DFT results

[r²SCAN] AuPd₇Sb₂ [I4/mmm, tetragonal]: R(450 nm) = 51 %, R(550 nm) = 57 %, R(633 nm) = 60 %, R(650 nm) = 60 %
[r²SCAN] Ni₁₂Ca₂P₇ [P6̄, hexagonal]: R(450 nm) = 40 %, R(550 nm) = 50 %, R(633 nm) = 53 %, R(650 nm) = 53 %